PBEsol+D3(BJ) gives ordered Ba₀.₈₇₅Ca₀.₁₂₅O (space group P6̄m2) (remark: doubtful: it includes the strain energy of another functional's geometry) a formation energy referenced to the P63/mmc phases of BaO and CaO of 45.91 meV per atom.